formula; case; theory; remark; result
amorphous TiO2 with 4.1 OH per 100 Å² of surface; reaction SiMe2(NMe2)2 → SiMe2(NMe2)* + NMe2* (SiMe2(NMe2)2 = bis(dimethylamino)dimethylsilane), 1.46 nm² cell; rev-vdW-DF2//r2SCAN+rVV10; "r2SCAN+rVV10 missed its lab check on barriers; a lower path may exist; one patch of a glass that a learned potential made"; "activation barrier (from the adsorbed state) 1.03 eV; transition-state energy (relative to the separated reactants) -0.12 eV"
Ge(100)-(2×1) passivated with one Br per dimer atom (two per dimer); etch step (*Ge)2(*GeBr)GeBr → the surface without it + GeBr2(g) (GeBr2 leaving, with its neighbour's Br), 1.28 nm² cell; rev-vdW-DF2//r2SCAN+rVV10; "r2SCAN+rVV10 missed its lab check on barriers; for the first to leave a perfect terrace"; "activation barrier 2.04 eV; reverse barrier (from the adsorbed products) 0.07 eV; overall barrier (largest rise from any state to a later one, desorption included) 2.75 eV"